DFT results

crystal; space group; system; theory; remark; result
BaGe(BO₃)₂ (101̄4); R3̄, #148; -; band alignment in G0W0 (on r²SCAN's bands); -; "ionisation potential of the most stable crystal face from one-shot GW 8.68 eV; electron affinity χ of the lowest-energy surface from G_0W_0 1.27 eV"
Ca₂P₂O₇ (dicalcium pyrophosphate); C2/c, #15; (111̄) facet; band alignment in G0W0 (on r²SCAN's bands); -; "ionisation potential of the most stable crystal face from one-shot GW 8.67 eV; electron affinity χ of the lowest-energy surface from G_0W_0 -0.09 eV"
La₄O₄NF (111̄); P2/m, #10; -; G0W0@r²SCAN, with the vacuum from r²SCAN; -; "ionisation potential of the most stable crystal face from one-shot GW 4.30 eV; G0W0 electron affinity 0.86 eV"
BaSrO2; R-3m; (10-14) surface; G0W0@r²SCAN, with the vacuum from r²SCAN; -; "ionisation potential of the most stable crystal face from one-shot GW 4.80 eV; G0W0 electron affinity 0.18 eV"
CaSiN₂ (calcium silicon nitride); I4̄2d, #122; (110) facet; band alignment in G0W0 (on r²SCAN's bands); about 0.6 eV less on a face of like energy; "ionisation potential of the most stable crystal face from one-shot GW 5.90 eV; electron affinity χ of the lowest-energy surface from G_0W_0 -0.34 eV"